clean Pd(111) surface, Mg atom (in C5H5Mg; bonded to 5 C, and to 3 Pd of the surface) of reacted MgCp2 (split into C5H5Mg (on Pd) and C5H5 (on Pd)), coverage 0.95 per nm² | RPBE ΔSCF on r2SCAN+rVV10 geometries (remark: its lab check passed, but had no case like this; its calibration, in a metal, may not carry over; other products may be lower) | EB(Mg 2p3/2) (EF = 0, calibrated to one experimental line): 49.37 eV